First-principles data

At the LDA level, CdZn5S3Te3 [#156] shows a formation energy per atom of -0.53 eV atom⁻¹.
At the PBEsol level, Ba2ScTaO6 [#123] shows a formation energy per atom of -3.27 eV atom⁻¹.
At the LDA level, AlTa2C3 [#63] shows a formation energy per atom of -0.37 eV atom⁻¹.
At the LDA level, Sc2PCl [#69] shows a formation energy per atom of -1.41 eV atom⁻¹.